ScIn2AlN4 [P-42m] by PBE -> electron effective mass 0.22 m_e
InGa2P3 [Cmc2_1], +2% uniaxial strain along [100] by PBE -> electron effective mass 0.08 m_e
GeSi7C8 [P3m1], +2% uniaxial strain along [0001] by GFN1-xTB (tight binding) -> electron effective mass 0.60 m_e
ReO3-type WO3, -1% uniaxial strain along [110] by vdW-DF-C09 (remark: doubtful) -> electron effective mass 0.22 m_e [measured: unstrained WO3 (P21/c): electron mass 0.9 m_e (298 K, approximate value)]
Al6N5P [Cm], -3% biaxial strain in the (001) plane, other dimensions held by PBE -> electron effective mass 0.29 m_e
Zn7S6Se [Imm2], -1.5% biaxial strain in the (001) plane, other dimensions held by mBJ (remark: doubtful: the differences between the cells may be largely numerical noise or rounding) -> electron effective mass 0.26 m_e
W3MoSe6Te2 [P3m1], -0.75% biaxial strain in the (0001) plane by LDA -> electron effective mass 0.50 m_e
TiSiO4 [P2_1/c] by r2SCAN -> electron effective mass 1.57 m_e
CaMgBiF [P4/nmm] by PBEsol -> electron effective mass 0.22 m_e
rhombohedral LaGaO3 [R-3c], -1.5% biaxial strain in the (0001) plane by PBEsol -> electron effective mass 0.51 m_e
InGa3Al2N6 [P3m1] by BLYP -> electron effective mass 0.22 m_e
SrSn3O4 [Cm] by PBE -> electron effective mass 0.67 m_e
W2SSe3 [Pmn21] by LDA (remark: doubtful) -> electron effective mass 0.45 m_e
KLaTi2O6 [Amm2], +2% uniaxial strain along [100], other dimensions held by PBEsol (remark: doubtful) -> electron effective mass 0.64 m_e
Pb2ZrSnO6 [I4/m], at 16 GPa by r2SCAN -> electron effective mass 0.31 m_e
Sr2YSbO6 [Fm-3m] by GLLB-SC -> electron effective mass 0.43 m_e